Simulation summary

| Crystal | Case | Method | Remark | Chlorine-zirconium distance in the transition-state geometry, for the bond that forms [Å] | Aluminum-fluorine distance in the transition-state geometry, for the bond that forms [Å] | Al-Cl separation at the saddle point (bond broken in the reaction) [Å] | r‡(F-Zr), shorter of two cleaved bonds [Å] | F–Zr distance at the saddle point, longer of two bonds broken by the reaction [Å] | Lower bound on the imaginary-mode wavenumber of the transition state [1/cm] |
|---|---|---|---|---|---|---|---|---|---|
| surface-fluorinated monoclinic ZrO₂(-111) (F coverage: 18.0 atoms/nm²) | ligand transfer F* + AlCl(CH3)2 → Cl* + AlF(CH3)2, which hands Cl to a top Zr atom (originally bonded to 5 F and 3 O; already with 2 Cl in place of as many F), 1.33 nm² surface cell | r2SCAN+rVV10 | the starting surface has a lower form; the surface is metastable, as it has a lower form | 3.31 | 1.98 | 2.89 | 2.23 | 2.37 | 74 |